| Compound | System | Functional | Remark | Lower limit of log10 of the uptake rate on Cu(111) over that on SiO2 (250 °C) | Lower limit of log10 of the uptake rate on Cu(111) over that on SiO2 (350 °C) | Upper limit of log10 of the uptake rate on Cu(111) over that on SiO2 (250 °C) | Upper limit of log10 of the uptake rate on Cu(111) over that on SiO2 (350 °C) |
|---|---|---|---|---|---|---|---|
| bare Cu(111) versus amorphous SiO2 with 4.1 OH per nm² | initial uptake of bis(hexafluoroacetylacetonato)copper with no inhibitor, precursor at 10 Pa | transition-state theory on rev-vdW-DF2//r2SCAN+rVV10 (no better than guessing on published processes) | this method missed its lab check on sticking probabilities; first steps on ideal surfaces, not a film's selectivity; one patch of a glass that a learned potential made; the limits are for a further step that takes 1 s or no time; the slab has a lower form; this approach missed its lab check on selectivity; uptake on Cu(111) may be too high | 2.7 | 0.4 | 5.0 | 5.1 |